Simulation summary

* anatase TiO2 with 1 In for Ti and 1 P for Ti in 16 formula units, lowest arrangement found, stress-free, space group Pm: r2SCAN+rVV10 (remark: not checked against measurements) In effective coordination number 4.8, maximum atomic displacement of In relative to its ideal position 0.05 Å, average distance from P to its bonded neighbors 1.554 Å, smallest nearest-neighbor distance around P 1.542 Å, P effective coordination number 4, maximum atomic displacement of P relative to its ideal position 0.47 Å